When a titanium substitutional on vanadium (6-fold site) in AlV2O4 (No. 74) (sublattice concentration 1/8) is calculated with r²SCAN, the a is 5.808 Å, the unit cell dimension b is 5.761 Å, the unit-cell edge length c is 8.654 Å, the average nearest-neighbor distance at the 6-coordinate dopant site is 2.042 Å and the relative change in volume per atom is 0.615 %.
We ran GGA-PBE on a bismuth substitutional on antimony in pyrite-type AuSb2 (sublattice concentration 1/16) and found that its a is 6.796 Å, its average nearest-neighbor distance at the 4-coordinate dopant site is 2.922 Å and its relative change in volume per atom is 0.708 %.
We ran r²SCAN+D3(BJ) on TaWS3Se (No. 156) and found that its a is 3.276 Å and its unit-cell edge length c is 24.98 Å.
When baddeleyite-type TiO2 is calculated with GGA-PBE, the a is 4.855 Å, the unit cell dimension b is 4.905 Å, the unit-cell edge length c is 5.105 Å, the crystallographic density D_x is 4.434 g/cm³, the average distance from each atom to its closest neighbor is 1.907 Å and the conventional-cell β is 100.3 °. In experiments on it, the density is 4.72 g/cm³ (akaogiite).
We ran GGA-PBEsol on NbHfCN (No. 156) and found that its a is 3.100 Å and its unit-cell edge length c is 5.387 Å.
When Pb substituting for Al (site 2 of 3) in GaAl3N4 (Cm) (under +2.4% of biaxial strain in the (001) plane ({10-11} on the underlying hexagonal axes), 8.33% Pb) is calculated with GGA-PBEsol, the a is 11.56 Å, the unit cell dimension b is 3.205 Å, the unit-cell edge length c is 5.457 Å, the average nearest-neighbor distance at the 4-coordinate dopant site is 2.225 Å and the relative change in volume per atom is 2.068 %.
We ran GGA-PBE on a zinc substitutional on aluminum in MoSi2-type Al2Os (doped at 1 in 32, biaxially strained by -1.6% in the (001) plane) and found that its a is 3.133 Å, its unit-cell edge length c is 8.442 Å, its average nearest-neighbor distance at the 14-coordinate dopant site is 2.800 Å and its relative change in volume per atom is 0.018 %.
We ran PBE+D3(BJ) on VWS4 (No. 38) (-3% biaxial strain in the (10-10) plane) and found that its a is 11.50 Å, its unit cell dimension b is 3.053 Å and its unit-cell edge length c is 5.496 Å.